P42/nmc ZrO2 with Se replacing 6.25% of the anions, stress-free, Zr32O60Se4 cell by r²SCAN+rVV10 (remark: the tetragonal cell is distorted, and is tetragonal only on average) => mean bond length around Zr 2.148 Å